Simulation summary

| Formula | Space group | Theory | Remark | Energy of mixing from Fe3Pd5 and Fe3Ni5 in the Cmmm structure [meV/atom] |
|---|---|---|---|---|
| Fe₃Ni₄Pd | No. 65 | WC | doubtful: it includes the strain energy of another functional's geometry | 20.14 |